Calculations on orthorhombic RbNiScF6 (rubidium nickel scandium fluoride) (space group Imma, orthorhombic) with r²SCAN+U yield a formation energy of -3.36 eV per atom. Calculations on Ca2Pt6ZnB (space group R-3m) with r²SCAN yield a formation energy of -0.76 eV per atom. With r²SCAN, we obtain for Hf6InBi (space group Pm-3) a formation energy of -0.10 eV per atom. Calculations on monoclinic Ca2RhGe2 (calcium rhodium germanide) (space group C2/m, monoclinic) with r²SCAN yield a formation energy of -0.79 eV per atom.